First-principles data

Crystal & System & Functional & Remark & Result \\
\hline
OH-terminated α-cristobalite SiO$_{2}$(101), 4.9 single SiOH/nm² & reaction O-Hf(NEtMe)2(OH)* + H2O → O-Hf(NEtMe)(OH)2* + HNEtMe (co-reactant's ligand exchange; following O-H* + Hf(NEtMe)4 → O-Hf(NEtMe)3* + HNEtMe and then O-Hf(NEtMe)3* + H2O → O-Hf(NEtMe)2(OH)* + HNEtMe; the grafted Hf is bonded to one O and one OH of the surface), A = 1.63 nm² per surface cell & r²SCAN+rVV10 & - & Hf-O bond length of the newly formed bond in the product 1.94 angstrom \\
(0001) surface of β-Si$_{3}$N$_{4}$ covered by 6.0 OH and 6.0 NH per nm² & reaction O-H* + Hf(NMe2)4 → O-Hf(NMe2)3* + HNMe2 (first ligand exchange), A = 1.50 nm² per surface cell & r²SCAN+rVV10 & - & Hf-O bond length of the newly formed bond in the product 2.03 angstrom \\
hydroxylated α-Al$_{2}$O$_{3}$(0001) surface (15.3 bridging OH nm⁻²) & reaction O-Hf(NEtMe)3* + H2O → O-Hf(NEtMe)2(OH)* + HNEtMe (co-reactant's ligand exchange; following O-H* + Hf(NEtMe)4 → O-Hf(NEtMe)3* + HNEtMe; the grafted Hf is bonded to one O and two OH of the surface), A = 1.37 nm² per surface cell & r²SCAN+rVV10 & - & Hf-O bond length of the newly formed bond in the product 2.01 angstrom; H-O bond length of the newly formed bond in the product 0.98 angstrom \\
hydroxylated m-HfO$_{2}$(001), OH_br density = 7.6 nm⁻² (br = bridging) & reaction O-H* + (O)2Hf(NMe2)2* → (O)3Hf(NMe2)* + HNMe2 (later ligand exchange; following O-H* + Hf(NMe2)4 → O-Hf(NMe2)3* + HNMe2 and then O-H* + O-Hf(NMe2)3* → (O)2Hf(NMe2)2* + HNMe2; the grafted Hf is bonded to three O of the surface), A = 1.06 nm² per surface cell & r²SCAN+rVV10 & may be largely strain & Hf-O bond length of the newly formed bond in the product 1.94 angstrom \\
bare ZrO$_{2}$($\bar{1}$11) slab of the monoclinic polymorph & reaction HfCl4 → HfCl3* + Cl* (dissociative adsorption), A = 1.33 nm² per surface cell & r²SCAN+rVV10 & - & Hf-O bond length of the newly formed bond in the product 1.95 angstrom; Cl-Zr bond length of the newly formed bond in the product 2.44 angstrom \\
amorphous MoO$_{3}$ with 4.1 OH/nm² (model of the native oxide on Mo) & reaction O-H* + HfCpCl3 → O-HfCl3* + CpH (HfCpCl3 = trichloro(cyclopentadienyl)hafnium), A = 1.46 nm² per cell & r²SCAN+rVV10 & one patch of a glass that a learned potential made & length of the new Hf-O bond in the product 1.98 angstrom \\
OH-covered wurtzite ZnO(0001) with 5.6 bridging OH groups per nm² & reaction O-H* + Hf(NMe2)4 → O-Hf(NMe2)3* + HNMe2 (first ligand exchange), A = 1.08 nm² per surface cell & r²SCAN+rVV10 & the polar slab has an unscreened field & Hf-O bond length of the newly formed bond in the product 1.88 angstrom \\
Cu$_{2}$O(100) surface bearing 5.6 bridging OH groups per nm², representing the native oxide of copper & reaction O-H* + HfCp2Cl2 → O-Hf(C5H5)2Cl* + HCl (HfCp2Cl2 = dichlorobis(cyclopentadienyl)hafnium), A = 1.43 nm² per cell & r²SCAN+rVV10 & - & length of the new Hf-O bond in the product 1.95 angstrom \\